compound	symmetry	system	functional	remark	surface energy [J/m²]
PtNi7(100) surface	No. 225	-	r2SCAN	-	2.43
alpha-KrF2(211) surface	-	-	r2SCAN+rVV10	-	0.16
RhScO3(01-12) surface	No. 161	-	r2SCAN+rVV10	may be polar	1.73
Nb2MgSi2(221) surface	No. 127	-	r2SCAN	-	2.01
Al2MgSc(101) surface	No. 123	-	r2SCAN+rVV10	-	1.63
hexagonal ZnS(11-20) surface	-	-	r2SCAN	-	0.50
YScO4(010) surface	No. 8	-	r2SCAN+rVV10	-	1.57
BiSbTe4(11-20) surface	No. 156	-	r2SCAN	-	0.39
AuAgS2(100) surface	No. 12	-	r2SCAN+rVV10	-	0.34
Mo3Re4Al	Im-3m	(211) surface	PBEsol	-	3.29
Be2Zn3S5(110) surface	No. 8	-	r2SCAN	-	0.66
LuO(NO3)	I-4	(001) surface	r2SCAN	perhaps lowered by a distortion	0.29
SnZn2P2Te(101) surface	No. 119	-	r2SCAN	-	0.66
MgGa2SnAs4	I-42m	(110) surface	r2SCAN+rVV10	-	0.78
Al3AsSe3	R3m	(10-11) surface	r2SCAN+rVV10	may be polar	0.82
Lu3SiSe2(001) surface	No. 71	-	r2SCAN	-	0.75